With N12, we obtain for a titanium-on-niobium substitution (Ti_Nb) in A15 Nb3Sn (Pm-3n, #223) (1 out of 24) (remark: doubtful: it includes the strain energy of another functional's geometry) a substitution energy of -0.08 eV. With GGA-PBEsol, we obtain for an oxygen-on-nitrogen substitution (O_N) (next to 4 Cr, 1 Ti and 1 Zr) in CrTiZrN3 (I4mm, #107) (1 out of 15) a D(E) averaged from about 0.4 eV below to about 0.4 eV above E_F of 0.415 states/eV per atom, an electron spin polarization in an energy window around E_F of -3.02 %, a total spin magnetic moment of the cell of 11.14 μB and a maximum site-projected spin moment of 2.163 μB. With vdW-DF-C09, we obtain for a neutral Pt-on-Al antisite (5-fold site) in SrPtAl6 (P4/mmm) (32-atom cell) a D(E) averaged from about 0.4 eV below to about 0.4 eV above E_F of 0.325 states/eV per atom. Calculations on the (010) facet of SrAu2SiSe4 (I222, #23) (slab thickness = 7.7 Å) with GGA-PBEsol yield a surface energy of 0.33 J/m². With PET-OMAD-S (machine-learned potential), we obtain for the (10-11) surface of BaCa2P2 (P-3m1) (10.8 Å film) a surface energy of 0.44 J/m². With HSE, we obtain for the (100) surface of BeHg2Te3 (Cmc21) (19.6 Å film) an average distance from each atom to its closest neighbor of 2.562 Å, a distance between the top and bottom atomic planes of the slab of 17.46 Å and a minimum interatomic distance of 2.426 Å. Calculations on the (101) surface of PtIn2 (I4/mcm) (6.4 Å film) with r²SCAN yield a work function φ of 4.38 eV. Calculations on Sn substituting for Mg in MgLa4Zn (P4/mmm) (1 in 4) with r2SCAN+D3(BJ)+SOC yield a D(E) averaged from about 0.4 eV below to about 0.4 eV above E_F of 1.150 states/eV per atom. With SCAN, we obtain for AgZnGaTe3 (Cm, #8) (remark: doubtful: the gap is so narrow that the bands may be inverted) a directional harmonic mean hole mass ⟨1/m_h*⟩⁻¹ of 0.106 m_e. Calculations on an iron-on-nickel substitution (Fe_Ni) (11-fold site) in Ni2Ge (P6_3/mmc, #194) (1 out of 24) with DFT-LDA (remark: doubtful) yield a substitution energy of 0.45 eV. Calculations on the (100) surface of AgZn2AlSe4 (I-42m) (14.4 Å film) with PBEsol+D3(BJ) (remark: doubtful: it includes the strain energy of another functional's geometry) yield a surface energy of 0.90 J/m². With r²SCAN, we obtain for a neutral zinc-on-rhodium antisite (Zn_Rh) (site 1 of 2) in Rh3Zn (I4/mmm, #139) (supercell size: 32 atoms) a D(E) averaged from about 0.4 eV below to about 0.4 eV above E_F of 0.854 states/eV per atom.